α-cristobalite SiO₂(101) with a single-silanol density of 4.9 nm⁻², reaction O-GaEt2* + H2O2 → O-GaEt(OEt)* + H2O (oxidant's insertion; following O-H* + GaEt3 → O-GaEt2* + C2H6; the grafted Ga is bonded to one O and one OH of the surface), 1.63 nm² supercell by HSE06-D3(BJ)//r2SCAN+rVV10 (remark: the saddle covers only a later part of the step) → calculated gap of the thin slab with its surface states (at the transition state) 6.43 eV